Computed values

crystal, symmetry, system, theory, remark, result
TaCr3Si4, R3, under uniaxial strain of +1% in the [0001] direction, revPBE, -, average DOS within approximately ±0.2 eV of the Fermi level 0.921 states/eV per atom; E_strained − E_unstrained 1.136 meV atom⁻¹; uniaxial stress (tension positive) 2.615 GPa
InAl3C3, P-6m2, constrained to the InGa3C3 lattice, PBE, -, average DOS within approximately ±0.2 eV of the Fermi level 0.301 states/eV per atom
HfSeTe, P-6m2, -1.5% equibiaxial strain in (0001), r2SCAN+rVV10, -, average DOS within approximately ±0.2 eV of the Fermi level 0.260 states/eV per atom
Pb4Te2SeS, Cm, -, PBEsol, doubtful, average DOS within approximately ±0.2 eV of the Fermi level 0.116 states/eV per atom